Computed values

HSE03 predicts that ScNb4Cu [P4/mmm] (on the lattice of ScZr4Cu) has an electronic density of states near the Fermi level (within about 0.2 eV) of 1.295 states/eV per atom.
r2SCAN+rVV10 predicts that Zn₂Cu₄La [I4/mmm] has an electronic density of states near the Fermi level (within about 0.2 eV) of 0.398 states/eV per atom.
BLYP+SOC gives Pt₅Mo [Cmmm] (at the lattice parameters of FePt₅) an electronic density of states near the Fermi level (within about 0.2 eV) of 1.057 states/eV per atom.
r²SCAN predicts that Tl₂OsTi [F4̄3m] has an electronic density of states near the Fermi level (within about 0.2 eV) of 0.718 states/eV per atom and an average band velocity magnitude at EF of 2.960 10⁵ m/s.
PBEsol gives Ru₄NbTi₃ [P4/mmm] an electronic density of states near the Fermi level (within about 0.2 eV) of 0.492 states/eV per atom.
LDA predicts that RbSrMg4 [F-43m] (on the lattice of BaSrMg4) (remark: doubtful) has an electronic density of states near the Fermi level (within about 0.2 eV) of 0.799 states/eV per atom.
optB86b-vdW gives ZnHf₄C₂P [P6̄m2] an electronic density of states near the Fermi level (within about 0.2 eV) of 0.518 states/eV per atom.
rev-vdW-DF2 gives AlRu₅ [P6̄m2] an electronic density of states near the Fermi level (within about 0.2 eV) of 0.753 states/eV per atom.
PBEsol gives Sn₂Ni₂ScLa [P3̄m1] (external pressure of 2 GPa) an electronic density of states near the Fermi level (within about 0.2 eV) of 0.478 states/eV per atom.
r2SCAN+SOC predicts that Al₄N₂PAs [P3m1] (at the lattice parameters of Ga₄N₂PAs) has an electronic density of states near the Fermi level (within about 0.2 eV) of 0.045 states/eV per atom.
PBEsol+SOC gives Co₅Rh₄Ru [P4/mmm] an electronic density of states near the Fermi level (within about 0.2 eV) of 1.843 states/eV per atom, a highest spin moment of any atom of 2.039 μ_B and a magnitude of the largest atomic orbital magnetic moment of 0.105 μ_B.
r2SCAN+rVV10 gives Mo₂NbSe₂Te₄ [P3m1] (external pressure of 4.5 GPa) an electronic density of states near the Fermi level (within about 0.2 eV) of 0.403 states/eV per atom.